Calculated properties

LDA predicts that Pb2CdSnTe4 (R3m) (+2% uniaxial strain along [0001]) has an energy relative to the unstrained cell of 1.677 meV/atom and a uniaxial stress, positive in tension of 0.897 GPa. r²SCAN+SOC gives Cu4 Mg1 Ti1 (F-43m, No. 216) a volume of 13.5 Å³ per atom. LDA gives Ge1 K1 Mg3 P4 Rb1 (P2, No. 3) (-2.4% [001] uniaxial strain) a volume of 23.5 Å³ per atom. HSE06 predicts that La2YTl3Se6 (C2/m) has a theoretical band gap of 2.05 eV.